## AlCTi3 (space group Pm-3m)
LDA (VWN) results
density of states within about 0.4 eV of the Fermi level: 0.691 states/eV per atom

## Al3AsS3Sc (space group Immm)
GGA-PBEsol results
density of states within about 0.4 eV of the Fermi level: 0.504 states/eV per atom
highest zone-centre vibration of the computed cell: 320.8 cm⁻¹

## HfN6Nb3Ta2 (space group P-6m2)
optB86b-vdW results
density of states within about 0.4 eV of the Fermi level: 0.233 states/eV per atom

## Cd7Se5Te2 (space group R-3m)
GGA-PBEsol results
density of states within about 0.4 eV of the Fermi level: 0.252 states/eV per atom